{"compound": "corundum (Al2O3)", "system": "Ir dopant on an Al site, charge +3, spin 3/2, about C3 symmetry, nucleus: Ir with 6 O at 1.87 to 1.94 Å, part of the defect and with the most spin", "method": "PBEsol on HSE06 geometries", "remark": "transition-metal guests' couplings missed their lab check; the orbital term is left out, and may be large; the isotropic part lacks core polarization", "anisotropic ¹⁹³Ir hyperfine constant b (A∥ = a + 2b) [MHz]": 0.27}
{"compound": "β-Si3N4", "space_group": "P63/m", "system": "Ir dopant on a Si site, charge -2, spin 1/2, about C1 symmetry, nucleus: Ir with 5 N at 2.01 to 2.43 Å, part of the defect and with the most spin", "method": "r2SCAN on HSE06 geometries", "remark": "transition-metal guests' couplings missed their lab check; the ground state is unsure; the orbital term is left out, and may be large; the isotropic part lacks core polarization; in a test radical the isotropic part was over 25% off the all-electron value", "anisotropic ¹⁹³Ir hyperfine constant b (A∥ = a + 2b) [MHz]": 23.5}